When an In atom (bonded to 6 O at 2.09 to 2.33 Å) in amorphous InGaZnO₄ with a low mass density of 5.24 g cm⁻³ (no defects, quench #5) is calculated with LAK on r2SCAN geometries (remark: such values missed their lab check, which had only other elements; a learned potential made the glass), the ¹¹⁵In C_Q is -235 MHz.